First-principles data

Task: estimate the optB88-vdW//rev-vdW-DF2 result for Ir(CH2CHCH2)(CH2CCH2) adsorbed on Si-terminated IrSi(011) (axes b < a < c) (remark: the same calculation in rev-vdW-DF2 missed its lab check).
Answer: formation energy (against Ir(s), CH4(g) and H2(g)) 5.00 eV

Task: estimate the PBEsol on HSE06 geometries result for Mn_Ga in InGaZnO4 (IGZO) (space group P2/m) (Ga and Zn ordered in rows, charge 0, spin 2, about Cs symmetry, nucleus: In with 6 O at 2.14 to 2.25 Å, 3.63 Å from the atom with the most spin, mean of 2 alike).
Answer: net spin on the atom (in its Voronoi cell) 0.004 electrons

Task: estimate the DFT-r2SCAN result for an O atom (bonded to 2 In, 1 Ga and 1 Zn; to 1 In, 1 Ga and 1 Zn without the defect; 2.54 Å from the defect) at an O vacancy holding one H (charge +1; as H on metal; the missing O was bonded to 2 In, 1 Ga and 1 Zn; nearest metals Zn at 1.8 Å, In at 2.0 Å, In at 2.1 Å, Ga at 2.8 Å and Ga at 3.5 Å) in amorphous In-Ga-Zn-O (In:Ga:Zn = 3:1:2) (remark: not checked against measurements; a learned potential made the glass; without the cell's charged background, about 0.2 eV higher per unit of positive charge; with the core hole its sign may differ).
Answer: initial-state O 1s binding-energy shift (relative to its element's mean in the defect-free film) -0.09 eV and initial-state O 1s binding-energy shift (relative to the same atom without the defect) 0.14 eV

Q: What does RPBE//r²SCAN+rVV10 give for the reaction Al(acac)3* → Al vacancy + Al(acac)3(g) at a top Al atom (originally bonded to 3 O and 3 F) on fluorinated α-Al2O3(0001), with 15.3 F per nm² (1.37 nm² cell) (remark: not checked against measurements; a state may be metastable)?
A: The desorption energy of the etch product is -0.73 eV.

Task: estimate the r²SCAN+rVV10 result for a short-circuited MoSi2(001)/HfO2(001)/MoSi2(001) capacitor with a ferroelectric Pca2_1 film and Si-terminated electrodes (8 cation planes thick, tetragonal MoSi2 strained to fit the film, abrupt single-domain model, polarization counted from cubic fluorite, at the interface that the polarization points away from) (remark: not checked against measurements).
Answer: areal density of contacts from the film's Hf to the electrode's Si 9.6 per nm², shortest length of contacts from the film's Hf to the electrode's Si 2.75 Å and mean length of contacts from the film's Hf to the electrode's Si 3.11 Å

Q: What does transition-state theory on optB88-vdW//r²SCAN+rVV10 give for the reaction O-H* + MoF6 → O-MoF5* + HF at a full inhibitor layer of (dimethylamino)trimethylsilane (bound by SiMe3(NMe2) + H* → SiC3H9* + C2H7N; 2.8 per nm²), less one molecule per cell, on amorphous SiO2 with 4.1×10¹⁴ OH/cm² (10 Pa gas pressure, 1.45 nm² cell) (remark: not checked against measurements; one patch of a glass that a learned potential made; the slab has a lower form; with estimated vibrations)?
A: The log10 of the net rate per site in s⁻¹, ignoring competing reactions (250 °C) is -6.1, the log10 of the net rate per site in s⁻¹, ignoring competing reactions (400 °C) is -4.8 and the log10 of the net rate per site in s⁻¹, ignoring competing reactions (550 °C) is -3.9.

Task: estimate the r²SCAN+rVV10 result for GaN(0001) with a mixed termination of 75% Ga–OH and 25% Ga–H2O, after Cl replaces 8.6 × 10¹⁴ OH per cm² (1.05 nm² surface cell) (remark: a rebuilt layer, which a real surface needn't reach; the polar slab has an unscreened field; the starting surface has a lower form).
Answer: mean Bader charge before the modification (lifted surface Ga bonded to 2 Cl of the added atoms) 1.74 e and mean Bader charge after the modification (lifted surface Ga bonded to 2 Cl of the added atoms) 1.83 e

Q: What does DFT (LDA) give for TiO2:Al,Ta (rutile, 1 Al_Ti + 1 Ta_Ti in 8 f.u.) ((110)-oriented film constrained to the SnO2 lattice, most stable arrangement tested, Cm phase, ideal rutile frame with a ≤ b, single-domain state at fixed strain and 0 K) (remark: the same calculation in r2SCAN+rVV10 missed its lab check; a very soft mode makes the permittivity uncertain normal to the film; functionals give different space groups; for one orientation of the dopants; the cell is polar, so this may be a frozen ferroelectric's response; undoped rutile TiO2 comes out much too soft)?
A: The mean static permittivity is 77.2, the static permittivity normal to the film is 78.2, the static permittivity along a is 79.7, the static permittivity along b is 79.7 and the static permittivity along c is 72.4.